Li3Zn2Sn4 (space group P63/mmc) by r²SCAN, with independent particles -> k (film, λ = 193 nm) 2.01, film RI at 193 nm 0.53
InSb-IV (space group Cmcm, orthorhombic) by r²SCAN+rVV10, with independent particles -> k (film, λ = 193 nm) 2.12, film RI at 193 nm 0.74
rucklidgeite (PbBi₂Te₄) by r²SCAN+rVV10 with the gap of HSE06, with independent particles -> k (film, λ = 193 nm) 1.02, film RI at 193 nm 1.22
AlVO3 (space group R-3) by r²SCAN+U with the gap of HSE06, with independent particles -> k (film, λ = 193 nm) 0.34, film RI at 193 nm 2.23
Sc₄AsTe₃ (space group P6₃/mmc, hexagonal) by r²SCAN+rVV10, with independent particles -> k (film, λ = 193 nm) 2.01, film RI at 193 nm 1.92
IrBi₃ (space group Pnma, orthorhombic) by r²SCAN, with independent particles -> k (film, λ = 193 nm) 2.06, film RI at 193 nm 1.12, absorber thickness for OD = 3 at λ = 193 nm 54 nm
MgAg₃Sn (space group Cmcm, orthorhombic) by r²SCAN+rVV10, with independent particles -> k (film, λ = 193 nm) 1.49, film RI at 193 nm 0.88
fcc Pr by r²SCAN+rVV10, with independent particles -> k (film, λ = 193 nm) 1.28, film RI at 193 nm 0.40
Th₄OsBi₃ (space group P2/c, monoclinic) by r²SCAN+rVV10, with independent particles -> k (film, λ = 193 nm) 2.54, film RI at 193 nm 1.21
Ni₂CuSi₄ (space group R3̄m, rhombohedral) by r²SCAN, with independent particles -> k (film, λ = 193 nm) 2.39, film RI at 193 nm 1.65
β-Sn (space group I41/amd) by r²SCAN, with independent particles -> k (film, λ = 193 nm) 2.14, film RI at 193 nm 0.40
Ti3CN2 (space group P-3m1) by r²SCAN, with independent particles -> k (film, λ = 193 nm) 2.09, film RI at 193 nm 2.19